Calculated properties

We ran r²SCAN on an O atom (bonded to 2 In and 1 Ga; 2.42 Å from the defect) at interstitial H (charge -1; as a hydroxyl; nearest metals In at 2.6 Å, In at 2.6 Å, In at 2.8 Å, In at 2.9 Å and In at 3.3 Å) in a-In-Ga-O (cation ratio In:Ga = 2:1) (remark: not checked against measurements; a learned potential made the glass; metals trap two of the electrons, and in HSE06 such forms are almost never as stable as charge +1; without the cell's charged background, about 0.2 eV higher per unit of positive charge; with the core hole its sign may differ) and found that its initial-state O 1s core-level binding energy shift relative to the O average in the defect-free film is -0.62 eV and its defect-induced initial-state shift in the O 1s binding energy of the same atom is 0.09 eV.
When the elementary step HCHO* + * → CH2* + O* on Ir(100) is calculated with optB88-vdW//rev-vdW-DF2 (remark: the same calculation in rev-vdW-DF2 missed its lab check), the reaction barrier measured from the adsorbed reactant is 0.70 eV and the apparent activation barrier, referenced to the gas-phase reactant is -0.67 eV.